Simulation summary

With hybrid DFT (HSE06), we obtain for a neutral O interstitial defect in ordered Mg₀.₇₅Zn₀.₂₅Ga [P-1] (32-atom host supercell, chemical potentials taken from the elemental phases) (remark: doubtful: it includes the strain energy of another functional's geometry) an energy of formation of -3.7 eV.
With DFT (r2SCAN), we obtain for a neutral Ta-on-Nb antisite in Ta2NbN3 [Amm2] (30-atom cell, from the pure elements) an energy of formation of 0.1 eV.